Computed values

WC predicts that L10 iron platinum(101) surface (space group P4/mmm) (17.5-Å-thick slab) (remark: doubtful: it includes the strain energy of another functional's geometry) has a surface energy γ of 2.1 J/m^2.